DFT-r2SCAN predicts that the Mo-Cr-Mn compound Mo$_2$CrMn$_3$ (space group R$\bar{3}$m) (+1% biaxial strain in (0001), no Poisson relaxation) has a mean NN distance of 2.475 angstrom, a d$_{min}$(Cr–first shell) of 2.350 angstrom and a longest Cr–neighbour distance in the first coordination sphere of 2.350 angstrom.
SevenNet-l3i5 (machine-learned potential) predicts that the scandium gallium oxide ScGa$_3$O$_6$ (space group P$\bar{6}$m2) has a G$_{VRH}$ of 43.59 GPa, a Young's modulus (Voigt–Reuss–Hill average) of 120.6 GPa, an elastic constant C$_{11}$ of 243.8 GPa, an elastic constant C$_{12}$ of 209.6 GPa, an elastic constant C$_{13}$ of 93.60 GPa and an elastic constant C$_{33}$ of 278.4 GPa.